Calculated properties

formula & symmetry & method & result \\
\hline
Sr3(SeO3)2I2 & C2 & DFT-r2SCAN & formation energy from the elements -2.1 eV per atom \\
TiWP2 & P-3m1 & DFT-r2SCAN & formation energy from the elements -0.8 eV per atom \\
Y3Pd20Ge6 & Fm-3m & DFT-r2SCAN & wavelength of the reflectance dip 530 nm; R_min at the reflectivity dip 43 % \\
Mn(SCN)2 & C2/m & r2SCAN+rVV10 & rigidity modulus 11.4 GPa; E-modulus 29.2 GPa; Poisson's ratio 0.28; ρ 2.33 g/cm^3; bulk modulus (K) 19.1 GPa; universal anisotropy factor A_U 4.0 \\
BaBiBO4 & P2_1/m & DFT-r2SCAN & n(B 2p) per atom summed over filled states 0.9; band center ε_2p − E_VBM of occupied B states -4.71 eV; n(O 2p) per atom summed over filled states 5.1; band center ε_2p − E_VBM of occupied O states -2.59 eV \\
Y3Mg2Ir3Zn & Amm2 & DFT-r2SCAN & total DOS at the Fermi energy calculated with SOC 0.47 per eV per atom; cohesive energy including spin-orbit coupling 4.73 eV per atom \\
Ag3MoBr8 & C222 & DFT-HSE06 & largest magnitude of the magnetisation integrated over one Mo-centred atomic sphere 2.09 μB; largest magnitude of the magnetisation integrated over one Ag-centred atomic sphere 0.27 μB; largest magnitude of the magnetisation integrated over one Br-centred atomic sphere 0.20 μB \\
Fr3Y(AsO4)2 & P-3m1 & DFT-r2SCAN & shortest As–O bond length 1.67 Å; shortest Y–O bond length 2.26 Å; shortest Fr–O bond length 2.99 Å \\